Within a mean-field microkinetic model on RPBE//rev-vdW-DF2 (worse than guessing on published processes), thermal AB-cycle ALD of Al3Ta (A = TaI5, B = AlH(CH3)2) on Al-terminated Al3Ta(110) (doses: 10 Pa for 2 s then 100 Pa for 10 s, with 5 s purges) (remark: this model missed its lab check; growth from the precursor alone may be false; the cycles deposit an excess of the co-reactant's metal, off the film's composition; the amount may depend on the film's assumed reach; the co-reactant alone keeps depositing its own metal) is found to have a net Al growth per cycle at 400 °C of 280 atoms/nm² and a net Ta growth per cycle at 400 °C of 17 atoms/nm². Within a mean-field microkinetic model on rev-vdW-DF2 (worse than guessing on published processes), thermal ALD of CoAl on Al/Co-terminated CoAl(110) from Co(EtCp)2, then AlH(CH3)2 (doses: 10 Pa for 2 s then 100 Pa for 10 s, with 5 s purges) (remark: this model missed its lab check; the model has no sink for the precursor's carbon, so any that stays limits growth; the cycles deposit an excess of the co-reactant's metal, with solid C favoured; the co-reactant alone keeps depositing its own metal) is found to have a net Al growth per cycle at 200 °C of 2.7 atoms/nm² and a net Co growth per cycle at 200 °C of 0.00 atoms/nm². thermal ALD of CuAl2 on Al-terminated θ-CuAl2(001) from [Cu(iPr-amd)]2, then Al(N(CH3)2)3, then H2 (doses: 10 Pa for 2 s then 100 Pa for 10 s then 100 Pa for 10 s, with 5 s purges, iPr-amd: N,N'-diisopropylacetamidinate) was studied in a mean-field microkinetic model on r2SCAN+rVV10//rev-vdW-DF2 (worse than guessing on published processes) (remark: this model missed its lab check; the precursor already loosens a ligand as it lands; the model has no sink for the precursor's carbon, so any that stays limits growth; saturation is unsure, as dense layers rebuild the surface; no growth of CuAl2, with solid AlN favoured; that may be false, as this functional puts deposition too far uphill), where its net Al growth per cycle at 100 °C equals 0.00 atoms/nm² and its net Cu growth per cycle at 100 °C equals 0.00 atoms/nm². thermal atomic layer deposition of IrAl from Ir(CH2CHCH2)(CO)3, followed by AlI3 and then H2, on the mixed Al/Ir-terminated IrAl(110) surface (doses: 10 Pa for 2 s then 100 Pa for 10 s then 100 Pa for 10 s, with 5 s purges) was studied in a mean-field microkinetic model on optB88-vdW//rev-vdW-DF2 (worse than guessing on published processes) (remark: this model missed its lab check; growth from the precursor alone may be false; the model has no sink for the precursor's carbon, so any that stays limits growth; self-limited growth), where its net Al growth per cycle at 200 °C equals 4.1 atoms/nm², its net Ir growth per cycle at 200 °C equals 4.1 atoms/nm², its net Al growth per cycle at 300 °C equals 4.1 atoms/nm², its net Ir growth per cycle at 300 °C equals 4.1 atoms/nm², its net Al growth per cycle at 400 °C equals 8.6 atoms/nm² and its net Ir growth per cycle at 400 °C equals 8.6 atoms/nm². Within a mean-field microkinetic model on r2SCAN+rVV10//rev-vdW-DF2 (worse than guessing on published processes), thermal ALD of TiAl on Al-terminated γ-TiAl(110) from Ti(N(CH3)2)2Cl2, then Al(CH3CH(CH2)CH3)3 (doses: 10 Pa for 2 s then 100 Pa for 10 s, with 5 s purges) (remark: this model missed its lab check; growth from the precursor alone may be false; the model has no sink for the precursor's carbon, so any that stays limits growth; saturation is unsure, as dense layers rebuild the surface; the slab's lower magnetic state isn't used; no growth of TiAl, with solid AlN favoured; that may be false, as this functional puts deposition too far uphill; the co-reactant alone keeps depositing its own metal; not yet steady) is found to have a net Al growth per cycle at 400 °C of 0.040 atoms/nm² and a net Ti growth per cycle at 400 °C of 0.00 atoms/nm². thermal ALD of NiAl on Al/Ni-terminated NiAl(110) from NiCl2, then Al(CH3)3, then H2 (doses: 10 Pa for 2 s then 100 Pa for 10 s then 100 Pa for 10 s, with 5 s purges) was studied in a mean-field microkinetic model on optB88-vdW//rev-vdW-DF2 (worse than guessing on published processes) (remark: this model missed its lab check; growth from the precursor alone may be false; self-limited growth, off the film's composition), where its net Al growth per cycle at 100 °C equals 0.00 atoms/nm², its net Ni growth per cycle at 100 °C equals 3.9 atoms/nm², its net Al growth per cycle at 200 °C equals 0.00 atoms/nm² and its net Ni growth per cycle at 200 °C equals 4.2 atoms/nm². Within a mean-field microkinetic model on r2SCAN+rVV10//rev-vdW-DF2 (worse than guessing on published processes), three-step thermal ALD of Al3Ti with Ti(CH3)Cl3, AlCl3 and H2 pulses, in that order, on Al-terminated Al3Ti(110) (doses: 10 Pa for 2 s then 100 Pa for 10 s then 100 Pa for 10 s, with 5 s purges) (remark: this model missed its lab check; the model has no sink for the precursor's carbon, so any that stays limits growth; saturation is unsure, as dense layers rebuild the surface; no growth of Al3Ti; that may be false, as this functional puts deposition too far uphill) is found to have a net Al growth per cycle at 100 °C of 0.00 atoms/nm² and a net Ti growth per cycle at 100 °C of 0.00 atoms/nm². thermal ALD of Al3Sc on Al/Sc-terminated Al3Sc(111) from ScCp2Cl, then Al(CH3)2Cl, then H2 (doses: 10 Pa for 2 s then 100 Pa for 10 s then 100 Pa for 10 s, with 5 s purges) was studied in a mean-field microkinetic model on RPBE//rev-vdW-DF2 (worse than guessing on published processes) (remark: this model missed its lab check; the model has no sink for the precursor's carbon, so any that stays limits growth; saturation is unsure, as dense layers rebuild the surface; no growth of Al3Sc, with solid Sc4C3 favoured; that may be false, as this functional puts deposition too far uphill; not yet steady), where its net Al growth per cycle at 100 °C equals -0.046 atoms/nm² and its net Sc growth per cycle at 100 °C equals -0.015 atoms/nm². Within a mean-field microkinetic model on rev-vdW-DF2 (worse than guessing on published processes), thermal ALD of RhAl on Al/Rh-terminated RhAl(110) from RhCp(CO)2, then AlH(CH3)2 (doses: 10 Pa for 2 s then 100 Pa for 10 s, with 5 s purges) (remark: this model missed its lab check; the model has no sink for the precursor's carbon, so any that stays limits growth; the cycles deposit an excess of the co-reactant's metal, with solid C favoured; the co-reactant alone keeps depositing its own metal) is found to have a net Al growth per cycle at 300 °C of 34 atoms/nm² and a net Rh growth per cycle at 300 °C of 0.12 atoms/nm². Within a mean-field microkinetic model on r2SCAN+rVV10//rev-vdW-DF2 (worse than guessing on published processes), thermal ALD of RuAl on Al-terminated RuAl(100) from Ru(EtCp)2, then Al(CH3)3 (doses: 10 Pa for 2 s then 100 Pa for 10 s, with 5 s purges) (remark: this model missed its lab check; depends on steps whose barriers are unknown; the model has no sink for the precursor's carbon, so any that stays limits growth; no growth of RuAl, with solid C favoured; that may be false, as this functional puts deposition too far uphill; the co-reactant alone keeps depositing its own metal) is found to have a net Al growth per cycle at 300 °C of 0.79 atoms/nm² and a net Ru growth per cycle at 300 °C of 0.00 atoms/nm².